Computed values

We ran DFT-PBEsol on the (110) surface plane of MgSc2Ir in Fm-3m, #225 (d_slab = 4.7 Å) and found that its density of states within about 0.2 eV of the Fermi energy is 1.350 states/eV per atom.